Calculated properties

Formula  Space group  Case  Method  Remark  Density of states within about 0.4 eV of the Fermi level [states/eV per atom]
Ti2LaSrO6  No. 121  V_La⁰ center, 40-atom cell  HSE06  doubtful: the average over energy may be far from the value at the Fermi level itself, and can even change the other way  0.152